bare Cu(111), reaction [C4H9O3P]H* + Ru(EtCp)2 → [C4H9O3P]Ru(EtCp)* + EtCpH (Ru(EtCp)2 = bis(ethylcyclopentadienyl)ruthenium) at a full inhibitor layer of butylphosphonic acid (bound by BuPO3H2 → PC4H10O3* + ½ H2; 5.4 per nm²), 1.48 nm² cell, gas at 10 Pa
functional: transition-state theory on optB88-vdW//r2SCAN+rVV10
remark: not checked against measurements; from a constrained structure, not a true saddle; with estimated vibrations
log10 of the rate constant of the reaction from the adsorbed state in s⁻¹ (250 °C): -49.2

clean ruthenium (0001) surface, reaction [C4H7O]* + Ru(tmm)(CO)3 → [C4H7O]Ru(tmm)(CO)2* + CO (Ru(tmm)(CO)3 = tricarbonyl(trimethylenemethane)ruthenium) at a full inhibitor layer of butanal (bound by butanal → C4H7O* + ½ H2; 3.8 per nm²), lateral cell area 1.57 nm², under 10 Pa of gas
functional: transition-state theory on rev-vdW-DF2//r2SCAN+rVV10
remark: not checked against measurements; from a constrained structure, not a true saddle; with estimated vibrations
log10 of the rate constant of the reaction from the adsorbed state in s⁻¹ (250 °C): -11.2

amorphous Al2O3 with 7.2×10¹⁴ OH/cm², reaction O-[C3H9Si]* + AlMe3 → O-AlMe2* + [C3H9Si]Me (AlMe3 = trimethylaluminium) at a full inhibitor layer of (dimethylamino)trimethylsilane (bound by SiMe3(NMe2) + H* → SiC3H9* + C2H7N; 2.7 per nm²), lateral cell area 1.11 nm², under 10 Pa of gas
functional: transition-state theory on ωB97M-V//r2SCAN+rVV10
remark: not checked against measurements; one patch of a glass that a learned potential made; the slab has a lower form; with estimated vibrations
log10 of the rate constant of the reaction from the adsorbed state in s⁻¹ (250 °C): -1.6

amorphous SiO2 with 4.1 OH per nm², reaction O-H* + MoCl5 → O-MoCl4* + HCl at a full inhibitor layer of 1,2,4-triazole (bound by triazole + OH* → C2H2N3* + H2O; 3.4 per nm²), 1.45 nm² cell, gas at 10 Pa
functional: transition-state theory on HSE06-D3(BJ)//r2SCAN+rVV10
remark: not checked against measurements; one patch of a glass that a learned potential made; the slab has a lower form; with estimated vibrations
log10 of the rate constant of the reaction from the adsorbed state in s⁻¹ (400 °C): -14.0

amorphous Si3N4 with 4.3 F and 4.3 NH per nm², reaction F* + HfCl4 → Cl* + HfFCl3, 1.16 nm² cell, gas at 10 Pa
functional: transition-state theory on HSE06-D3(BJ)//r2SCAN+rVV10
remark: r2SCAN+rVV10 missed its lab check on sticking probabilities; its edge-sharing tetrahedra may be unusually reactive; one patch of a glass that a learned potential made; the slab has a lower form
log10 of the rate constant of the reaction from the adsorbed state in s⁻¹ (250 °C): 1.2

pristine TiN(100), reaction Ru(PhEt)(Et-chd) → Ru(PhEt)* + Et-chd* (Ru(PhEt)(Et-chd) = (1-ethyl-1,4-cyclohexadiene)(ethylbenzene)ruthenium) at a full inhibitor layer of ethanol (bound by EtOH → C2H5O* + ½ H2; 6.7 per nm²), less one molecule per cell,, lateral cell area 1.78 nm², under 10 Pa of gas
functional: transition-state theory on rev-vdW-DF2//r2SCAN+rVV10
remark: not checked against measurements; from a constrained structure, not a true saddle; its electronic state is in doubt; with estimated vibrations
log10 of the rate constant of the reaction from the adsorbed state in s⁻¹ (250 °C): -41.6

clean tungsten (110) surface, reaction MoOF4 → MoOF3* + F*, lateral cell area 1.13 nm², under 10 Pa of gas
functional: transition-state theory on rev-vdW-DF2//r2SCAN+rVV10
remark: this method missed its lab check on sticking probabilities; a lower path may exist; other bonds change too; the adsorbed molecule has a nearly broken bond; with estimated vibrations
log10 of the rate constant of the reaction from the adsorbed state in s⁻¹ (250 °C): 11.6

amorphous HfO2 with 6.7×10¹⁴ OH/cm², reaction O-[C4H12NSi]* + Hf(MeCp)2Me(OMe) → O-Hf(MeCp)2(OMe)* + [C4H12NSi]Me (Hf(MeCp)2Me(OMe) = methoxo(methyl)bis(methylcyclopentadienyl)hafnium) at a full inhibitor layer of bis(dimethylamino)dimethylsilane (bound by SiMe2(NMe2)2 + H* → SiC4H12N* + C2H7N; 1.7 per nm²), lateral cell area 1.19 nm², under 10 Pa of gas
functional: transition-state theory on optB88-vdW//r2SCAN+rVV10
remark: not checked against measurements; from a constrained structure, not a true saddle; one patch of a glass that a learned potential made; other bonds change too; with estimated vibrations
log10 of the rate constant of the reaction from the adsorbed state in s⁻¹ (250 °C): -26.6

bare Mo(110), reaction [C5H7O2]* + Mo(PhEt)2 → [C5H7O2]Mo(PhEt)* + PhEt (Mo(PhEt)2 = bis(ethylbenzene)molybdenum) at a full inhibitor layer of acetylacetone (enol) (bound by Hacac → C5H7O2* + ½ H2; 3.3 per nm²), less one molecule per cell,, 1.54 nm² cell, gas at 10 Pa
functional: transition-state theory on rev-vdW-DF2//r2SCAN+rVV10
remark: not checked against measurements; an upper limit; from a constrained structure, not a true saddle; with estimated vibrations
log10 of the rate constant of the reaction from the adsorbed state in s⁻¹ (250 °C): -5.0

Si(100)-(2×1), with one OH and one H on each dimer, and every OH on the same side of the row, reaction Si-H* + MoO2Cl2 → Si-(MoO2Cl2·H)*, 1.18 nm² cell, gas at 10 Pa
functional: transition-state theory on optB88-vdW//r2SCAN+rVV10
remark: r2SCAN+rVV10 missed its lab check on sticking probabilities; with estimated vibrations
log10 of the rate constant of the reaction from the adsorbed state in s⁻¹ (250 °C): 4.2

amorphous MoO3, OH coverage 4.1 nm⁻² (native MoOx model), reaction O-H* + RuO4 → O* and (RuO4·H)*, lateral cell area 1.46 nm², under 10 Pa of gas
functional: transition-state theory on rev-vdW-DF2//r2SCAN+rVV10
remark: this method missed its lab check on sticking probabilities; a lower path may exist; one patch of a glass that a learned potential made; with estimated vibrations
log10 of the rate constant of the reaction from the adsorbed state in s⁻¹ (250 °C): 1.9